DFT results

[r2SCAN] MgPd2In [#123]: spectral position of the reflectivity minimum = 390 nm, reflectance at the dip = 31 %
[r2SCAN shifted to the HSE06 gap] pyrochlore Sc2Si2O7 [Fd-3m]: static index of refraction (electronic only) = 1.94, ε_inf = 3.76, index of refraction at 589 nm = 1.97, Abbe value = 50, optical absorption edge at 1 μm⁻¹ (direct transitions only) = 5.77 eV, calculated absorption onset energy minus bandgap = 0.10 eV; vs measured: Sc2Si2O7 (C2/m): refractive index 1.785 (at 589 nm, middle principal value)